Computed values

ScAlN₂ [R3m], neutral vacant Sc site (site 1 of 2), 32-atom supercell, referenced to the pure elements
functional: r2SCAN
defect formation energy: 9.36 eV

Sc₄GeO₈ [C2/m]
functional: PBEsol
bulk modulus: 132 GPa

1T-PdSe2 [P-3m1], neutral Pd vacancy, 27-atom cell, Se-rich
functional: rVV10
defect formation energy: 1.39 eV

MnRh₂Sb [I4/mmm], (1 0 0) facet, slab thickness = 4.1 Å
functional: r2SCAN+rVV10
work function: 4.35 eV

HfTaSe [P4/nmm], Nb substituting for Ta, 1 in 8
functional: rVV10
density of states within about 0.4 eV of the Fermi level: 0.608 states/eV per atom

Sc₇Co₂Se₂ [Imm2], substitutional vanadium impurity at the Sc site (next to 3 Se), site fraction 1/21
functional: r2SCAN
lattice constant a: 3.548 Å
lattice constant b: 13.94 Å
lattice constant c: 8.565 Å
mean distance from the doped site to its 3 nearest neighbours: 2.793 Å
change in volume per atom: -0.957 %

TiRhAs [F-43m]
functional: HSE06
calculated smallest direct gap: 2.382 eV

La438 [Fmmm], substitutional Cl impurity at the O site (site 1 of 3), site fraction 1/16
functional: PBEsol
remark: doubtful
substitution energy: 2.87 eV

Co2PdNi6 [C2/m], neutral Co-on-Pd antisite, 36-atom cell
functional: r2SCAN+rVV10
density of states within about 0.4 eV of the Fermi level: 1.012 states/eV per atom
spin polarisation near the Fermi level: -72.18 %
net spin moment of the cell: 35.85 μB
largest spin moment on one atom: 2.048 μB

PtCoNiCu₃ [Cm]
functional: PBEsol
energy of formation: 0.03 eV per atom

hexagonal lanthanum bromide [P6₃/m], substitutional O impurity at the Br site, dopant: O, 8.33%
functional: HSE06
net spin moment of the cell: 1 μB
largest spin moment on one atom: 0.486 μB

HfTiTaFe [Fmmm]
functional: MACE-MPA-0 (machine-learned potential)
energy of mixing from Ti2TaFe and Hf2TaFe in the I4/mmm structure: 11.60 meV/atom

Se2O [C2]
functional: rev-vdW-DF2
onset of strong absorption (10 per μm): 1.691 eV
reflectance at 589 nm: 42.66 %
extinction coefficient at 589 nm: 1.405
extinction coefficient at 193 nm: 1.327

TaNb4Cu4Si4 [I4/m], Fe substituting for Cu, 1 in 8
functional: r2SCAN
substitution energy: 0.46 eV

Sc₂InN₃ [Cmcm], (0 0 1) facet, slab thickness = 9.1 Å
functional: HSE06
mean distance to the nearest neighbour: 2.203 Å
distance between the film's outermost nuclei: 6.922 Å
shortest distance between two atoms: 2.168 Å

BaLiCuAs2 [P4/nmm]
functional: MS0
calculated band gap: 0.00 eV

Bi3InSe6 [Cm], Si substituting for Bi (site 2 of 3), 1 in 9
functional: LDA
net spin moment of the cell: 0.989 μB
largest spin moment on one atom: 0.393 μB

CaMgIn [P4/nmm], (1 0 0) facet, slab thickness = 13.4 Å
functional: rVV10
work function: 3.43 eV

MgV₂Cl₆ [C2/m], atomically thin sheet, thickness 1 layer
functional: HSE06+D3(BJ)
remark: not the ground state
mean electron mass: 0.98 electron masses

Mg₃La₄Ge [P4/mmm], (1 1 0) facet, slab thickness = 13.9 Å
functional: r2SCAN+SOC
density of states within about 0.2 eV of the Fermi level: 0.876 states/eV per atom

Mg2Cd3Te5 [Imm2], (100) surface, 9.2 Å film
functional: TPSS
electron affinity: 3.51 eV

Ti3Ir2NiAl3 [P-62m], Sn substituting for Al, 1 in 9
functional: r2SCAN+SOC
remark: doubtful: it includes the strain energy of another functional's geometry
substitution energy: 0.73 eV

Hf2Se [P63/mmc], (10-10) surface, 11.8 Å film
functional: HSE06
density of states within about 0.2 eV of the Fermi level: 0.547 states/eV per atom

AlB2-type tantalum diboride, (10-11) facet, slab thickness = 16.6 Å
functional: v2-sregTM
work function: 4.46 eV
measured: TaB2 (P6/mmm): work function 4.06 eV (extrapolated to 0 K from linear high-temperature dependence)